First-principles data

compound, space group, system, method, remark, result, experimental value
FeMnNa2F6, "C2/m, no. 12", -, DFT (PBEsol), not the ground state, total magnetic moment per atom 0.90 μB per atom, -
PtSnS4, "Imma, no. 74", -, DFT (PBEsol), -, m_e* 0.44 m_e, -
BP, -, sheet, GFN1-xTB (tight binding), -, calculated E_g 0.85 eV, -
rhombohedral FeBiO3, "R3c, no. 161", [0001] axis strained uniaxially by +3%, HSE03, not the ground state, total magnetic moment per atom 1.00 μB per atom, "FeBiO3 (perovskite): saturation moment per atom 0.01 μB (in a saturating field, 5 K, weak ferromagnetism of canted antiferromagnet, epitaxial film, SQUID magnetometry)"
GeSiN2O, Cm, -3% uniaxial strain along [100], DFT (PBE), doubtful, directionally averaged hole effective mass (harmonic mean) 3.528 m_e, -
MnPb2S3, "C2/m, no. 12", -, MACE-MPA-0 (machine-learned potential), -, volume per atom 23.6 Å^3/atom, -
2H-WSe2, "P63/mmc, no. 194", (0001) plane strained biaxially by +2%, PBE+D3(BJ), -, strain energy E_s 10.75 meV/atom; direction-averaged in-plane stress σ_ip (positive for tension) 4.359 GPa, -
Sc2InGa2N5, R3m, -, PET-OMat-S (machine-learned potential), -, volume per atom 11.1 Å^3/atom, -
Ca2TiRuO6, Pmm2, -, DFT-LDA, -, density of electronic states g(E) within roughly 0.2 eV on either side of the Fermi level 0.331 states/eV per atom, -
Mn3LiF7, "C2/c, no. 15", -, PBE+U, -, unit cell dimension a 12.73 Å; b-axis length 7.396 Å; lattice constant c 7.623 Å; angle between the a and c axes of the conventional cell 124.6 deg, -
Ga2AsSb, Pmc21, +1% uniaxial strain along [100], mBJ, -, calculated E_g 0.54 eV, "unstrained GaAs0.5Sb0.5 (alloy, F-43m): band gap 0.81 eV"
Ru5Pt3, P-6m2, +0.8% biaxial strain in the (0001) plane, r2SCAN meta-GGA, -, calculated E_g 0.00 eV, -
CdGeN2, "P3m1, no. 156", -, SevenNet-l3i5 (machine-learned potential), -, lowest Γ-point phonon frequency excluding acoustic modes (imaginary reported as negative) 91.85 cm^-1, -
Ti2ZrHf2N5, "Imm2, no. 44", (100) plane strained biaxially by +1.6%, MACE-MPA-0 (machine-learned potential), -, strain energy E_s 7.987 meV/atom; direction-averaged in-plane stress σ_ip (positive for tension) 7.082 GPa, -
ReMo3S8, -, "2D form, biaxial strain ε_∥ = +1%", DFT (PBE), -, density of electronic states g(E) within roughly 0.2 eV on either side of the Fermi level 0.339 states/eV per atom, -
ScCu2InO4, P-3m1, -, DFT (PBEsol), without LO-TO splitting, top zone-centre optical mode 731 cm^-1, -